Computed values

CaGeF6 (No. 225) was studied in DFT-LDA, where its m_e* equals 0.66 m_e.

Within GGA-PBEsol, ordered Ga2Si0.5Ge0.5Te (No. 82) (remark: doubtful) is found to have a m_e* of 0.04 m_e.

Mg2V2O7 (No. 12) was studied in r²SCAN+D3(BJ) (remark: doubtful), where its m_e* equals 2.33 m_e.

AgPbCl3 (No. 6) was studied in GGA-PBEsol, where its m_e* equals 0.78 m_e.

Cs3RbTe4 (Pm) was studied in r²SCAN, where its m_e* equals 1.08 m_e.

TaAsO5 (P4/n) was studied in rMS-RPBEl, where its m_e* equals 0.55 m_e.

ordered Rb0.5K0.5AuC2 (No. 115) was studied in DFT-LDA, where its m_e* equals 0.24 m_e.

BeZn4Se4Te (No. 8) was studied in r²SCAN, where its m_e* equals 0.15 m_e.

ordered Ga0.75Al0.25P0.75Sb0.25 (No. 160) was studied in SG4, where its m_e* equals 0.14 m_e.

BAl6P6As (No. 160) was studied in r²SCAN, where its m_e* equals 0.21 m_e.

ScBi2S4Br (No. 12) was studied in GGA-PBEsol (remark: doubtful: it relaxed to a cell whose proportions differ from the given one's by over 8%), where its m_e* equals 0.22 m_e.

Within r²SCAN, NaLaAuAs (No. 216) is found to have a m_e* of 0.16 m_e.

ordered CsAu3Se1.5S0.5 (No. 8) was studied in GGA-PBEsol, where its m_e* equals 0.39 m_e.

ZnCd2Al2Te6 (No. 1) was studied in r²SCAN, where its m_e* equals 0.17 m_e.

Within rev-vdW-DF2, Al2TeSe (R3m) (remark: doubtful) is found to have a m_e* of 0.42 m_e.

Within PBEsol+D4, In2SSe2 (Imm2) is found to have a m_e* of 0.10 m_e.

RbOsF6 (No. 166) was studied in r²SCAN+D3(BJ), where its m_e* equals 5.22 m_e.

K2O (No. 136) was studied in PBEsol+D3(BJ), where its m_e* equals 0.38 m_e.

Within mTASK, GeSbSe3 (R-3) is found to have a m_e* of 0.17 m_e.

Mo2OF8 (No. 12) was studied in rVV10 (remark: doubtful), where its m_e* equals 3.12 m_e.

Na4Br2IClF4 (Amm2) was studied in r²SCAN+SOC, where its m_e* equals 2.61 m_e.

Within GGA-PBEsol, Zn3HgS3Se (Pm) is found to have a m_e* of 0.10 m_e.

ordered Sn0.5Ge0.25Si0.25O2 (No. 12) was studied in r²SCAN+rVV10, where its m_e* equals 0.26 m_e.

Within EV93, CsBeBrCl2 (Cc) is found to have a m_e* of 0.45 m_e.